Simulation summary

| Formula | System | Method | Remark | Ge 4p weight in the excess-electron MO of the rearranged anion [%] | O 2p weight in the excess-electron MO of the rearranged anion [%] | RMS radius of the excess-electron orbital in the rearranged anion [Å] |
|---|---|---|---|---|---|---|
| gaseous Ge(OH)(iPr-amd) | name: (N,N'-diisopropylacetamidinato)(hydroxo)germanium | ωB97M-V//ωB97X-D3(BJ) | the ion is at best metastable | 84 | 6 | 2.1 |